Computed values

We ran PBEsol on VMnRuOs [F-43m] and found that its smallest principal value of the phonon-limited resistivity tensor at room temperature is 14.55 micro-ohm cm, its mean current spin polarization ⟨P⟩ (e-ph scattering only) is -43 %, its magnitude of the mean phonon-limited current spin polarization is 43 % and its maximum spin polarization of the phonon-limited current over all directions is 43 %.
We ran r²SCAN+rVV10 on Li2Sn2S3 [R-3m] and found that its V/N is 21 Å3/atom.
When HfTa8Pt8AuGa9 [P3m1] (temperature: 300) is calculated with Boltzmann equation in PET-MAD, on a structure that the potential relaxed and DFT didn't, the mean lattice thermal conductivity κ_L at room temperature (BTE, machine learning potential) is 13.34 W m⁻¹ K⁻¹, the phonon thermal conductivity in the direction of highest conductivity at room temperature from Boltzmann transport calculations with an ML potential is 14.70 W m⁻¹ K⁻¹, the Boltzmann-transport lattice thermal conductivity κ_l along the poorest-conducting direction at room temperature from a machine-learned force field is 10.63 W m⁻¹ K⁻¹, the highest-to-lowest directional ratio of lattice thermal conductivity κ_l at room temperature obtained by solving the BTE with a machine learning potential (MLP) is 1.38, the isotopically pure mean κ_L at room temperature (MLIP, BTE) is 13.41 W m⁻¹ K⁻¹ and the mean frequency-normalised phonon linewidth at room temperature from MLIP-based Boltzmann transport is 0.46 %.
When NiPtO4 [I41md, tetragonal] is calculated with r²SCAN+U, the formation energy from the elements is -0.7 eV per atom.
When HgPtO2 [C2/m] is calculated with r²SCAN+rVV10, the bulk modulus K is 88 GPa.
We ran r2SCAN on Y5TaMo2O16 [P2/c, monoclinic] and found that its formation energy from the elements is -3.3 eV per atom.
We ran HSE06 on Mg3HgTe4 [P-4m2] and found that its calculated band gap is 2.1 eV.
We ran PBEsol on Al3Ti4N7 [P3m1] and found that its logarithmic average phonon frequency ω_log is 26.7 meV, its London penetration depth λ_L in the clean limit is 86 nm, its ξ_clean is 28 nm, its Fermi-surface variation of the superconducting energy gap Δ is 40 % and its twice the first moment of the Eliashberg function α²F(ω) is 970 meV².